| formula | space group | method | remark | result |
|---|---|---|---|---|
| β-SeO2 | Pmc21 | r²SCAN and r²SCAN+rVV10 | signs depend on the cell's orientation | ionic contribution to the clamped EO tensor element r33 6.84 pm/V; ionic contribution to the clamped EO tensor element r51 7.68 pm/V; ionic contribution to the clamped EO tensor element r13 2.07 pm/V; ionic contribution to the clamped EO tensor element r42 1.62 pm/V; ionic contribution to the clamped EO tensor element r23 -0.91 pm/V |
| monoclinic Ta₁₂MoO₃₃ | C2 | r²SCAN | signs depend on the cell's orientation | ionic contribution to the clamped EO tensor element r32 -0.13 pm/V; ionic contribution to the clamped EO tensor element r12 0.09 pm/V; ionic contribution to the clamped EO tensor element r41 0.13 pm/V; ionic contribution to the clamped EO tensor element r22 -0.15 pm/V; ionic contribution to the clamped EO tensor element r63 0.13 pm/V; ionic contribution to the clamped EO tensor element r43 0.07 pm/V |
| tetragonal CuGaSnS₄ | I4̄ | r²SCAN | signs depend on the cell's orientation | ionic contribution to the clamped EO tensor element r63 1.88 pm/V; ionic contribution to the clamped EO tensor element r41 1.10 pm/V; ionic contribution to the clamped EO tensor element r13 0.12 pm/V; ionic contribution to the clamped EO tensor element r51 0.31 pm/V |
| half-Heusler LaPdBi | - | r²SCAN and r²SCAN+rVV10 | signs depend on the cell's orientation | ionic contribution to the clamped EO tensor element r41 0.02 pm/V |